Calculated properties

Within HSE06@PBE, a two-dimensional (2D) nanosheet of WMoSe4 is found to have a CBM depth below vacuum of 3.3 eV.

Within DFT (PBEsol), Y2In2AlN5 (space group R-3m, no. 166) is found to have a mean atomic volume of 12 Å3/atom.

AgAu3O2 (space group R-3m, no. 166) was studied in AM05, where its conduction-band effective mass equals 0.82 mₑ.

ZnSiN2 (zinc silicon nitride) (space group R3m, no. 160) was studied in PBE+D3(BJ), where its lowest optical phonon frequency at Γ (imaginary shown as negative) equals 162.7 cm⁻¹.